DFT results

crystal	symmetry	system	theory	remark	result
MgSiSeS2	#36	-	the study of doping limits (r2SCAN+rVV10, against HSE06's band edges)	-	p-type doping limit above the valence-band top 0.57 eV; n-type doping limit below the conduction-band bottom 0.34 eV; lower doping limit 0.34 eV
CuN2O6	#36	-	r2SCAN+U+rVV10	-	calculated band gap 2.2 eV
LaPtAu	Pmma	-	DFT-r2SCAN	-	density 12.88 g/cm³; energy above competing phases 23 meV/atom; cohesive energy 5.35 eV/atom; states at Fermi level 0.40 per eV per atom
Ru-Ir compound RuIr	#166	-	DFT-r2SCAN	-	shear modulus 216 GPa; Young's modulus 541 GPa
Ba4HfBi4	P-43n	-	r2SCAN+rVV10	-	net moment 0.0 μB per atom
Sr-Pt-Ga compound Sr2PtGa3	#187	(0001) facet	DFT-r2SCAN	on the Sr side of (0001), C next to Sr, H to Pt and Sr	barrier to splitting gaseous CH4 in r2SCAN 1.04 eV; energy of CH4's fragments side by side in r2SCAN -0.07 eV; transition-state energy for splitting CH4 in r2SCAN 1.04 eV
lead nickel oxide (PbNi3O4)	#129	(001) facet	r2SCAN+U	-	surface energy 0.1 J/m²
lithium strontium tin telluride (Li2SrSn2Te4)	#166	-	DFT-r2SCAN	-	density 5.07 g/cm³; energy above competing phases 53 meV/atom; cohesive energy 3.20 eV/atom